{"compound": "InGaZnO4 in a low-density amorphous state at 4.75 g/cm³", "system": "O atom (of those within 4 Å) whose 1s level changes most at an O vacancy holding one H (charge +1)", "method": "r2SCAN ΔSCF", "remark": "not checked against measurements; a learned potential made the glass; some sites include a lasting rearrangement of the glass", "dispersion (1 s.d.) of oxygen 1s core-level shifts among 24 sites [eV]": 0.35}
{"compound": "amorphous Ga-Zn oxide (Ga:Zn = 1:2)", "system": "hydroxyl's O at an O vacancy holding two H (charge +2)", "method": "r2SCAN ΔSCF", "remark": "a learned potential made the glass; some sites include a lasting rearrangement of the glass", "dispersion (1 s.d.) of oxygen 1s core-level shifts among 7 sites [eV]": 0.56}
{"compound": "amorphous In-Ga-Zn oxide (In:Ga:Zn = 1:2:1)", "system": "O atom (of those within 4 Å) whose 1s level changes most at interstitial H (charge -1)", "method": "LAK ΔSCF on r2SCAN geometries", "remark": "not checked against measurements; a learned potential made the glass; most sites include a lasting rearrangement of the glass; most sites probably have a lower form", "dispersion (1 s.d.) of oxygen 1s core-level shifts among 31 sites [eV]": 0.44}
{"compound": "amorphous In-Ga oxide (In:Ga = 1:1)", "system": "O atom (of those within 4 Å) whose 1s level changes most at an O vacancy (charge +2)", "method": "LAK ΔSCF on r2SCAN geometries", "remark": "not checked against measurements; a learned potential made the glass; some sites aren't minima in HSE06; some sites include a lasting rearrangement of the glass", "dispersion (1 s.d.) of oxygen 1s core-level shifts among 38 sites [eV]": 0.50}
{"compound": "amorphous In-Ga-Zn oxide (In:Ga:Zn = 1:3:6)", "system": "O atom (of those within 4 Å) whose 1s level changes most at an O vacancy holding one H (charge +1)", "method": "r2SCAN ΔSCF", "remark": "not checked against measurements; a learned potential made the glass; some sites include a lasting rearrangement of the glass", "dispersion (1 s.d.) of oxygen 1s core-level shifts among 24 sites [eV]": 0.40}
{"compound": "amorphous Ga-Zn oxide (Ga:Zn = 2:1)", "system": "O atom (of those within 4 Å) whose 1s level changes most at an O vacancy holding one H (charge -1; with two electrons trapped on metals)", "method": "r2SCAN ΔSCF", "remark": "not checked against measurements; a learned potential made the glass; some sites may ionize in a larger cell; some sites include a lasting rearrangement of the glass", "dispersion (1 s.d.) of oxygen 1s core-level shifts among 26 sites [eV]": 0.40}